DFT results

[r²SCAN on r²SCAN+rVV10 geometries] Er substituting for Hf at the 180° domain wall on (010) in ferroelectric orthorhombic (Pca2_1) Hf₀.₅Zr₀.₅O₂, wall: locally Pbca with tetragonal pattern reversed and polar layers in register, cation order: alternating planes along c, charge: -1, defect position: (0, 0, 0) in nonpolar parent cell, wall area per defect: 53 Å² (remark: not checked against measurements; uncorrected for its images' field, which can attract the wall): domain-wall binding energy of the defect (positive = bound) = 0.044 eV, abs(E_domain 1 − E_domain 2) of the defect = 0.001 eV
[LDA on r²SCAN+rVV10 geometries] Y in place of Zr at the 180° domain wall on (010) in polar orthorhombic (Pca21) ZrO2, with the tetragonal pattern kept and the polar layers in register, charge -1, defect at (0, 0, 0) of the non-polar parent's cell, one defect per 54 Å² of wall (remark: not checked against measurements; uncorrected for its images' field, which can attract the wall): domain-wall binding energy of the defect (positive = bound) = 0.207 eV, abs(E_domain 1 − E_domain 2) of the defect = 0.001 eV
[r²SCAN on r²SCAN+rVV10 geometries] Ga dopant on the Al sublattice at the (21-30)-plane 180° domain wall in wurtzite AlN, kinked IDB*, kink spacing 2½ cells, migrating by kink motion, charge state 0, one defect per 123 Å² of wall (remark: not checked against measurements): domain-wall binding energy of the defect (positive = bound) = 0.002 eV, abs(E_domain 1 − E_domain 2) of the defect = 0.000 eV
[PBEsol on r²SCAN+rVV10 geometries] complex of Mg-for-Al and Hf-for-Al substitutions at a (21-30)-plane 180° domain wall in the wurtzite phase of AlN, IDB* wall with one kink per 2.5 unit cells, moving by kink propagation, q = 0, defect sites (0.333, 0.667, 0) and (-0.333, 0.333, -0.5) in the non-polar parent cell, wall area per defect 82 Å² (remark: not checked against measurements): domain-wall binding energy of the defect (positive = bound) = 0.052 eV, abs(E_domain 1 − E_domain 2) of the defect = 0.079 eV